Calculated properties

Sb2InGaSe4Te2 (space group Cm)
functional: r²SCAN+rVV10
remark: doubtful: it includes the strain energy of another functional's geometry
mixing enthalpy with respect to Cm SbGaSe2Te and Cm SbInSe2Te: -5.829 meV per atom